Computed values

| Compound | Method | Remark | Adatom hop rate per path along the easy diffusion direction at 25 °C [s⁻¹] | Adatom hop rate per path along the easy diffusion direction at 100 °C [s⁻¹] | Adatom hop rate per path along the easy diffusion direction at 250 °C [s⁻¹] | Adatom hop rate per path along the easy diffusion direction at 400 °C [s⁻¹] |
|---|---|---|---|---|---|---|
| gold adatom on rhodium (110) | transition-state theory on r2SCAN+rVV10 with PBEsol's prefactor | this method missed its lab check on barriers; the slab's magnetism may be an artefact | 850 | 63000 | 8.5e+06 | 1.3e+08 |